Simulation summary

Task: estimate the binary-encounter-Bethe (BEB) theory on G0W0 levels//ωB97X-D3(BJ) result for gaseous ReO2Br (name: bromodioxorhenium) (remark: not checked against measurements).
Answer: Maxwellian EII rate coefficient at kT_e = 2 eV 2.4e-16 m³/s, Maxwellian EII rate coefficient at kT_e = 3 eV 2.1e-15 m³/s, Maxwellian EII rate coefficient at kT_e = 5 eV 1.4e-14 m³/s and Maxwellian EII rate coefficient at kT_e = 10 eV 7.7e-14 m³/s

Q: What does binary-encounter-Bethe (BEB) theory on G0W0 levels//ωB97X-D3(BJ) give for gaseous SiH(vinyl) (name: hydrido(vinyl)silicon) (remark: not checked against measurements)?
A: The Maxwellian EII rate coefficient at kT_e = 2 eV is 5.1e-16 m³/s, the Maxwellian EII rate coefficient at kT_e = 3 eV is 3.3e-15 m³/s, the Maxwellian EII rate coefficient at kT_e = 5 eV is 1.8e-14 m³/s and the Maxwellian EII rate coefficient at kT_e = 10 eV is 8e-14 m³/s.

Q: What does binary-encounter-Bethe (BEB) theory on G0W0 levels//ωB97X-D3(BJ) give for gaseous ZrF2(NMe2) (name: (dimethylamido)difluorozirconium) (remark: not checked against measurements)?
A: The Maxwellian EII rate coefficient at kT_e = 2 eV is 8e-16 m³/s, the Maxwellian EII rate coefficient at kT_e = 3 eV is 4.3e-15 m³/s, the Maxwellian EII rate coefficient at kT_e = 5 eV is 2.2e-14 m³/s and the Maxwellian EII rate coefficient at kT_e = 10 eV is 1e-13 m³/s.

Task: estimate the binary-encounter-Bethe (BEB) theory on G0W0 levels//ωB97X-D3(BJ) result for gaseous Al(NCO)3 (name: tris(isocyanato)aluminium) (remark: not checked against measurements).
Answer: Maxwellian EII rate coefficient at kT_e = 2 eV 1.6e-16 m³/s, Maxwellian EII rate coefficient at kT_e = 3 eV 1.7e-15 m³/s, Maxwellian EII rate coefficient at kT_e = 5 eV 1.4e-14 m³/s and Maxwellian EII rate coefficient at kT_e = 10 eV 8.7e-14 m³/s

Q: What does binary-encounter-Bethe (BEB) theory on G0W0 levels//ωB97X-D3(BJ) give for gaseous Rh(CO)(NO) (name: carbonyl(nitrosyl)rhodium) (remark: not checked against measurements)?
A: The Maxwellian EII rate coefficient at kT_e = 2 eV is 6.3e-16 m³/s, the Maxwellian EII rate coefficient at kT_e = 3 eV is 4e-15 m³/s, the Maxwellian EII rate coefficient at kT_e = 5 eV is 2.1e-14 m³/s and the Maxwellian EII rate coefficient at kT_e = 10 eV is 9.4e-14 m³/s.

Task: estimate the binary-encounter-Bethe (BEB) theory on G0W0 levels//ωB97X-D3(BJ) result for gaseous SnH3(iPr) (name: trihydrido(isopropyl)tin) (remark: not checked against measurements).
Answer: Maxwellian EII rate coefficient at kT_e = 2 eV 3.5e-16 m³/s, Maxwellian EII rate coefficient at kT_e = 3 eV 3.1e-15 m³/s, Maxwellian EII rate coefficient at kT_e = 5 eV 2.1e-14 m³/s and Maxwellian EII rate coefficient at kT_e = 10 eV 1.1e-13 m³/s

Task: estimate the binary-encounter-Bethe (BEB) theory on G0W0 levels//ωB97X-D3(BJ) result for gaseous ZrCl(NH2)2 (name: diamidochlorozirconium) (remark: not checked against measurements).
Answer: Maxwellian EII rate coefficient at kT_e = 2 eV 1.1e-15 m³/s, Maxwellian EII rate coefficient at kT_e = 3 eV 5.7e-15 m³/s, Maxwellian EII rate coefficient at kT_e = 5 eV 2.8e-14 m³/s and Maxwellian EII rate coefficient at kT_e = 10 eV 1.2e-13 m³/s

Task: estimate the binary-encounter-Bethe (BEB) theory on Hartree-Fock orbitals with an ωB97M-V threshold result for gaseous ZrI (name: zirconium monoiodide) (remark: not checked against measurements; a ground state's spin is unsure).
Answer: Maxwellian EII rate coefficient at kT_e = 2 eV 2.6e-15 m³/s, Maxwellian EII rate coefficient at kT_e = 3 eV 1.2e-14 m³/s, Maxwellian EII rate coefficient at kT_e = 5 eV 4.5e-14 m³/s and Maxwellian EII rate coefficient at kT_e = 10 eV 1.5e-13 m³/s

Task: estimate the binary-encounter-Bethe (BEB) theory on G0W0 levels//ωB97X-D3(BJ) result for gaseous Zr(NH2)2(NMe2)2 (name: diamidobis(dimethylamido)zirconium) (remark: not checked against measurements).
Answer: Maxwellian EII rate coefficient at kT_e = 2 eV 1.3e-15 m³/s, Maxwellian EII rate coefficient at kT_e = 3 eV 8.4e-15 m³/s, Maxwellian EII rate coefficient at kT_e = 5 eV 4.6e-14 m³/s and Maxwellian EII rate coefficient at kT_e = 10 eV 2.2e-13 m³/s

Q: What does binary-encounter-Bethe (BEB) theory on Hartree-Fock orbitals with an ωB97M-V threshold give for gaseous In(NHMe) (name: (methylamido)indium) (remark: not checked against measurements)?
A: The Maxwellian EII rate coefficient at kT_e = 2 eV is 9.1e-16 m³/s and the Maxwellian EII rate coefficient at kT_e = 3 eV is 4.9e-15 m³/s.

Q: What does binary-encounter-Bethe (BEB) theory on G0W0 levels//ωB97X-D3(BJ) give for gaseous MnOCl2 (name: dichlorooxomanganese) (remark: not checked against measurements)?
A: The Maxwellian EII rate coefficient at kT_e = 2 eV is 1.5e-16 m³/s, the Maxwellian EII rate coefficient at kT_e = 3 eV is 1.6e-15 m³/s, the Maxwellian EII rate coefficient at kT_e = 5 eV is 1.2e-14 m³/s and the Maxwellian EII rate coefficient at kT_e = 10 eV is 7e-14 m³/s.

Task: estimate the binary-encounter-Bethe (BEB) theory on G0W0 levels//ωB97X-D3(BJ) result for gaseous ReO3(OH) (name: hydroxotrioxorhenium) (remark: not checked against measurements).
Answer: Maxwellian EII rate coefficient at kT_e = 2 eV 8.7e-17 m³/s, Maxwellian EII rate coefficient at kT_e = 3 eV 1e-15 m³/s, Maxwellian EII rate coefficient at kT_e = 5 eV 9e-15 m³/s and Maxwellian EII rate coefficient at kT_e = 10 eV 5.8e-14 m³/s

Task: estimate the binary-encounter-Bethe (BEB) theory on G0W0 levels//ωB97X-D3(BJ) result for gaseous TiH4 (name: titanium tetrahydride) (remark: not checked against measurements).
Answer: Maxwellian EII rate coefficient at kT_e = 2 eV 1.6e-16 m³/s, Maxwellian EII rate coefficient at kT_e = 3 eV 1.5e-15 m³/s, Maxwellian EII rate coefficient at kT_e = 5 eV 9.7e-15 m³/s and Maxwellian EII rate coefficient at kT_e = 10 eV 4.7e-14 m³/s

Q: What does binary-encounter-Bethe (BEB) theory on G0W0 levels//ωB97X-D3(BJ) give for gaseous Pt(vtms)(CO)2 (name: dicarbonyl(vinyltrimethylsilane)platinum) (remark: not checked against measurements)?
A: The Maxwellian EII rate coefficient at kT_e = 2 eV is 9.6e-16 m³/s, the Maxwellian EII rate coefficient at kT_e = 3 eV is 7.2e-15 m³/s, the Maxwellian EII rate coefficient at kT_e = 5 eV is 4.5e-14 m³/s and the Maxwellian EII rate coefficient at kT_e = 10 eV is 2.2e-13 m³/s.

Task: estimate the binary-encounter-Bethe (BEB) theory on G0W0 levels//ωB97X-D3(BJ) result for gaseous Se(OiPr)2 (name: diisopropoxoselenium) (remark: not checked against measurements).
Answer: Maxwellian EII rate coefficient at kT_e = 2 eV 6.5e-16 m³/s, Maxwellian EII rate coefficient at kT_e = 3 eV 5e-15 m³/s, Maxwellian EII rate coefficient at kT_e = 5 eV 3.2e-14 m³/s and Maxwellian EII rate coefficient at kT_e = 10 eV 1.7e-13 m³/s

Q: What does binary-encounter-Bethe (BEB) theory on G0W0 levels//ωB97X-D3(BJ) give for gaseous LaH(NMe2)2 (name: bis(dimethylamido)hydridolanthanum) (remark: not checked against measurements)?
A: The Maxwellian EII rate coefficient at kT_e = 2 eV is 1.7e-15 m³/s, the Maxwellian EII rate coefficient at kT_e = 3 eV is 9.6e-15 m³/s, the Maxwellian EII rate coefficient at kT_e = 5 eV is 4.7e-14 m³/s and the Maxwellian EII rate coefficient at kT_e = 10 eV is 2e-13 m³/s.